freestanding anatase (I41/amd) TiO$_{2}$ (101) slab with 6 cation layers, 2 La_Ti and 1 V_O in a bare 2×1 cell of 39 Å², dopants in the first subsurface cation layer; r2SCAN+rVV10 (remark: not checked against measurements); mean change on doping in the bond vectors of cation layer 1 (counted from the face near the dopants) 0.15 Å; mean change on doping in the bond vectors of cation layer 2 (counted from the face near the dopants) 1.15 Å; mean change on doping in the bond vectors of cation layer 3 (counted from the face near the dopants) 0.27 Å; mean change on doping in the bond vectors of cation layer 4 (counted from the face near the dopants) 0.07 Å; mean change on doping in the bond vectors of cation layer 5 (counted from the face near the dopants) 0.03 Å; mean change on doping in the bond vectors of cation layer 6 (counted from the face near the dopants) 0.01 Å
a free-standing (100) film of 6 cation layers cut from polar orthorhombic (Pca21) ZrO2, polar axis c, 1×2 cell, bare, doped with 1 Sn for Zr per 51 Å² cell, dopants in the middle layers; r2SCAN+rVV10 (remark: not checked against measurements; the doped film is only metastable); mean change on doping in the bond vectors of cation layer 1 (counted from the surface, mean of both faces) 0.04 Å; mean change on doping in the bond vectors of cation layer 2 (counted from the surface, mean of both faces) 0.06 Å; mean change on doping in the bond vectors of cation layer 3 (counted from the surface, mean of both faces) 0.09 Å
a free-standing (100) film of 6 cation layers cut from polar orthorhombic (Pca21) ZrO2, polar axis c, 1×2 cell, bare, doped with 1 La for Zr and 1 interstitial H per 51 Å² cell, dopants in the outermost cation layer; r2SCAN+rVV10 (remark: not checked against measurements; the doped film is only metastable); mean change on doping in the bond vectors of cation layer 1 (counted from the face near the dopants) 0.33 Å; mean change on doping in the bond vectors of cation layer 2 (counted from the face near the dopants) 0.11 Å; mean change on doping in the bond vectors of cation layer 3 (counted from the face near the dopants) 0.03 Å; mean change on doping in the bond vectors of cation layer 4 (counted from the face near the dopants) 0.01 Å; mean change on doping in the bond vectors of cation layer 5 (counted from the face near the dopants) 0.01 Å; mean change on doping in the bond vectors of cation layer 6 (counted from the face near the dopants) 0.01 Å
isolated slab with 6 metal-atom layers built from bulk P21/c Hf$_{0.5}$Zr$_{0.5}$O$_{2}$ in the (001) orientation, Hf and Zr in alternate planes, 2×1 cell, bare, doped with 1 N for O and 1 F for O per 53 Å² cell, dopants in the outermost cation layer at the face with the lower vacuum level before doping; r2SCAN+rVV10 (remark: not checked against measurements); mean change on doping in the bond vectors of cation layer 1 (counted from the face with the higher vacuum level before doping) 0.00 Å; mean change on doping in the bond vectors of cation layer 2 (counted from the face with the higher vacuum level before doping) 0.00 Å; mean change on doping in the bond vectors of cation layer 3 (counted from the face with the higher vacuum level before doping) 0.01 Å; mean change on doping in the bond vectors of cation layer 4 (counted from the face with the higher vacuum level before doping) 0.02 Å; mean change on doping in the bond vectors of cation layer 5 (counted from the face with the higher vacuum level before doping) 0.07 Å; mean change on doping in the bond vectors of cation layer 6 (counted from the face with the higher vacuum level before doping) 0.25 Å
a free-standing (0001) film of 7 cation layers cut from α (corundum, R-3c) Al2O3, indexed on a 4.8 × 4.8 × 13.0 Å cell, 2×2 cell, bare, doped with 2 Ca for Al and 1 O vacancy per 78 Å² cell, dopants in the outermost cation layer; r2SCAN+rVV10 (remark: not checked against measurements); mean change on doping in the bond vectors of cation layer 1 (counted from the face near the dopants) 1.22 Å; mean change on doping in the bond vectors of cation layer 2 (counted from the face near the dopants) 0.63 Å; mean change on doping in the bond vectors of cation layer 3 (counted from the face near the dopants) 0.10 Å; mean change on doping in the bond vectors of cation layer 4 (counted from the face near the dopants) 0.03 Å; mean change on doping in the bond vectors of cation layer 5 (counted from the face near the dopants) 0.01 Å; mean change on doping in the bond vectors of cation layer 6 (counted from the face near the dopants) 0.00 Å
isolated slab with 6 metal-atom layers built from bulk P21/c ZrO$_{2}$ in the ($\bar{1}$11) orientation, clean film with 2 Sm on the Zr sublattice and 1 O vacancy per cell (A = 44 Å²), Sm in the cation layer nearest the vacuum; r2SCAN+rVV10 (remark: not checked against measurements); mean change on doping in the bond vectors of cation layer 1 (counted from the face near the dopants) 0.48 Å; mean change on doping in the bond vectors of cation layer 2 (counted from the face near the dopants) 0.08 Å; mean change on doping in the bond vectors of cation layer 3 (counted from the face near the dopants) 0.02 Å; mean change on doping in the bond vectors of cation layer 4 (counted from the face near the dopants) 0.01 Å; mean change on doping in the bond vectors of cation layer 5 (counted from the face near the dopants) 0.00 Å; mean change on doping in the bond vectors of cation layer 6 (counted from the face near the dopants) 0.01 Å
free-standing (101) slab of tetragonal (P42/nmc) Hf$_{0.5}$Zr$_{0.5}$O$_{2}$ with 6 cation layers, indexed on a 3.6 × 3.6 × 5.2 Å cell, Hf and Zr in alternate planes, with 2 H2O taken up on each face, doped with 1 La for Hf and 1 interstitial H per 45 Å² cell, dopants in the outermost cation layer at the face with the higher vacuum level before doping; r2SCAN+rVV10 (remark: not checked against measurements; sensitive to the arrangement of H); mean change on doping in the bond vectors of cation layer 1 (counted from the face with the higher vacuum level before doping) 0.35 Å; mean change on doping in the bond vectors of cation layer 2 (counted from the face with the higher vacuum level before doping) 0.16 Å; mean change on doping in the bond vectors of cation layer 3 (counted from the face with the higher vacuum level before doping) 0.06 Å; mean change on doping in the bond vectors of cation layer 4 (counted from the face with the higher vacuum level before doping) 0.01 Å; mean change on doping in the bond vectors of cation layer 5 (counted from the face with the higher vacuum level before doping) 0.00 Å; mean change on doping in the bond vectors of cation layer 6 (counted from the face with the higher vacuum level before doping) 0.00 Å
unsupported 6-cation-layer (100) slab cleaved from ferroelectric o-Hf$_{0.5}$Zr$_{0.5}$O$_{2}$ (Pca21), polar c axis, alternate Hf and Zr layers, 1 × 2 in-plane cell, bare surfaces, 2 Ga-for-Hf substitution and 1 O vacancy per 51 Å² cell, dopants in the outermost cation plane at the face that had the lower vacuum level before doping; r2SCAN+rVV10 (remark: not checked against measurements; the doped film is only metastable); mean change on doping in the bond vectors of cation layer 1 (counted from the face with the higher vacuum level before doping) 0.00 Å; mean change on doping in the bond vectors of cation layer 2 (counted from the face with the higher vacuum level before doping) 0.01 Å; mean change on doping in the bond vectors of cation layer 3 (counted from the face with the higher vacuum level before doping) 0.01 Å; mean change on doping in the bond vectors of cation layer 4 (counted from the face with the higher vacuum level before doping) 0.04 Å; mean change on doping in the bond vectors of cation layer 5 (counted from the face with the higher vacuum level before doping) 0.13 Å; mean change on doping in the bond vectors of cation layer 6 (counted from the face with the higher vacuum level before doping) 0.63 Å
unsupported 6-cation-layer (010) slab cleaved from ferroelectric o-Hf$_{0.5}$Zr$_{0.5}$O$_{2}$ (Pca21), polar axis c, Hf and Zr in alternate planes, 2×1 cell, bare, doped with 1 Si for Hf per 53 Å² cell, dopants in the middle layers; r2SCAN+rVV10 (remark: not checked against measurements); mean change on doping in the bond vectors of cation layer 1 (counted from the surface, mean of both faces) 0.11 Å; mean change on doping in the bond vectors of cation layer 2 (counted from the surface, mean of both faces) 0.23 Å; mean change on doping in the bond vectors of cation layer 3 (counted from the surface, mean of both faces) 0.44 Å